Sr2Ga3Si (strontium gallium silicide) (P-6m2) was studied in r2SCAN, where its zz component of the Sr electric-field-gradient tensor in its principal axis system equals 0.49 ×10²¹ V/m², its asymmetry parameter η of the Sr EFG tensor equals 0.00, its Sr NQCC (absolute value) equals 3.64 MHz, its highest Sr NQR frequency equals 0.606 MHz, its zz component of the Si electric-field-gradient tensor in its principal axis system equals -2.01 ×10²¹ V/m² and its asymmetry parameter η of the Si EFG tensor equals 0.00. Cs2CaCe2S6 (cesium calcium cerium sulfide) (C2/m) was studied in r2SCAN + SOC, where its energy separation of the spin-split valence bands equals 0.00 meV, its k-linear spin-splitting coefficient of the valence band equals 0.00 eV Å, its energy separation of the spin-split conduction bands equals 0.00 meV and its conduction-band spin-splitting coefficient α equals 0.00 eV Å. La4Pt5Au2 intermetallic (P2/m) was studied in r2SCAN, where its interband part of Im ε(ω) at a photon energy of 0.5 eV equals 55, its interband part of Im ε(ω) at a photon energy of 0.75 eV equals 39, its interband part of Im ε(ω) at a photon energy of 1 eV equals 27, its interband part of Im ε(ω) at a photon energy of 1.25 eV equals 22, its interband part of Im ε(ω) at a photon energy of 1.5 eV equals 17 and its interband part of Im ε(ω) at a photon energy of 2 eV equals 10. ScAgGa (P63/mmc) was studied in r2SCAN, where its absorption cross section per unit volume of a small sphere in water from 400 to 700 nm equals 20 μm²/μm³ and its absorption cross section per unit volume of a small sphere in water from 700 to 1350 nm equals 5.7 μm²/μm³. Within HSE06, Pb2PtNpO6 (lead platinum neptunium oxide) (C2/m) is found to have a calculated minimum direct band gap of 2.17 eV. Within r2SCAN, Hf2NiB2 (hafnium nickel boride) (Cmmm) is found to have a DOS at EF with SOC of 0.42 per eV per atom and an E_coh with spin-orbit coupling of 6.55 eV atom⁻¹. Within r2SCAN, Ni2AuAl intermetallic (Pmmn) is found to have a ρ × λ (worst axis) of 14.7 ×10⁻¹⁶ Ω m². Na3CuF7 (sodium copper fluoride) (Cm) was studied in r2SCAN, where its Cu 3d electron count per atom (filled states) equals 8.7, its DOS-weighted average of E − E_VBM over occupied Cu 3d states equals -3.08 eV, its F 2p electron count per atom (filled states) equals 5.6 and its DOS-weighted average of E − E_VBM over occupied F 2p states equals -1.84 eV. Within r2SCAN+U, La4CoO8 (lanthanum cobalt oxide) (Cmmm) is found to have a La 5d electron count per atom (filled states) of 1.1, a DOS-weighted average of E − E_VBM over occupied La 5d states of -2.54 eV, a La 4f electron count per atom (filled states) of 0.2, a DOS-weighted average of E − E_VBM over occupied La 4f states of -1.71 eV, a Co 3d electron count per atom (filled states) of 6.9 and a DOS-weighted average of E − E_VBM over occupied Co 3d states of -3.67 eV. CsRbCu2F8 (I-4) was studied in r2SCAN + SOC, where its energy separation of the spin-split valence bands equals 0.00 meV and its energy separation of the spin-split conduction bands equals 0.00 meV. NiCoVS4 (nickel cobalt vanadium sulfide) (Imma) was studied in r2SCAN, where its nearest-neighbour bond length d(Ni–S) equals 2.15 Å, its nearest-neighbour bond length d(Co–S) equals 2.29 Å and its nearest-neighbour bond length d(V–S) equals 2.36 Å. CsRb2UF8 (I-4m2) was studied in HSE06, where its largest unsigned sphere-projected magnetic moment among uranium sites equals 0.88 μB. Within r2SCAN+U+rVV10, Cs2LiNiCl6 (P-3m1) is found to have an atomic volume of 25.6 A^3/atom. Within r2SCAN, WFe4Al3 intermetallic (P4/mmm) is found to have a DOS at EF with SOC of 0.51 per eV per atom and an E_coh with spin-orbit coupling of 4.71 eV atom⁻¹. Within r2SCAN+rVV10, Y3SBr7 (P3m1) is found to have an energy above the ground-state hull of 28 meV atom⁻¹, a cohesive energy Ec of 4.56 eV atom⁻¹ and a volumetric mass density of 4.00 g/cm^3. Rb2KAl3F12 (rubidium potassium aluminum fluoride) (R-3m) was studied in r2SCAN shifted to the HSE06 gap, where its direct absorption onset at α = 1 μm⁻¹ equals 9.32 eV, its calculated offset of the absorption onset above the band gap equals 0.09 eV, its direct absorption onset at α = 10 μm⁻¹ equals 10.58 eV, its direct-transition absorption coefficient α(589 nm) equals 0.00 per μm and its ideal solar cell efficiency for a 0.5 μm thick absorber with direct absorption only equals 0.0 %.